Within DFT-PBEsol, CoNiGeSi in P21/m (on the lattice of PtNiGeSi) is found to have a mean NN distance of 2.353 Å and an average of the 10 shortest interatomic distances from the Co site of 2.577 Å.
trigonal titanium disulfide in P$\bar{3}$m1, No. 164 was studied in PBE+D3(BJ), where its DOS near E$_F$ (about ±0.2 eV) equals 0.176 states/eV per atom, its mean Fermi velocity ⟨v$_F$⟩ equals 3.338 10⁵ m/s, its G$_{VRH}$ equals 36.33 GPa, its aggregate Young's modulus Y (VRH) equals 86.84 GPa, its energy difference ΔE with respect to the Fd$\bar{3}$m phase equals -19.29 meV per atom and its Voigt-Reuss-Hill Poisson ratio ν$_{VRH}$ equals 0.195.
An ultrathin sheet of SnGeSe$_2$ (-1% uniaxial strain along a shortest lattice vector) was studied in MACE-MPA-0 (machine-learned potential), where its strain energy E$_s$ equals 0.240 meV per atom and its 2D uniaxial stress σ (positive in tension) equals -0.169 N/m.
Within PBE+D3(BJ), trigonal W$_3$MoS$_4$Se$_4$ in P3m1, No. 156 (-3% biaxial strain in the (0001) plane, other dimensions held) (remark: doubtful) is found to have a hole eff. mass (directional harmonic avg.) of 0.916 m0.